| Crystal | Method | Remark | Formation energy when neutral (from graphite, F2 gas and α-S) [eV] |
|---|---|---|---|
| free-standing 2H-phase WS2 monolayer with one S atom replaced by CF | r²SCAN+rVV10 | not checked against measurements | 0.62 |